Q: What does MACE-MPA-0 (machine-learned potential) give for orthorhombic La2TeSO2 [Aem2]?
A: The modulus of rigidity (Hill average) is 30.52 GPa, the Hill-averaged Young's modulus is 81.60 GPa, the frequency of the highest optical mode at Γ in the computed cell is 440.9 cm^-1, the ΔE_mix vs. Cmce LaSO and Cmce LaTeO is -4.789 meV per atom, the ν (Hill average) is 0.337 and the polycrystalline P-wave velocity is 4.530 km/s.